DFT results

[DFT-PBEsol] ζ′-Au₅Sn, (101̄0) surface, 5.9 Å thick layer: γ_surf = 0.9 J m⁻²
[rVV10] Br2 I1 Sc1 (space group No. 12), Y_Sc, substituted fraction x = 1/8: substitution energy E_sub = -0.6 eV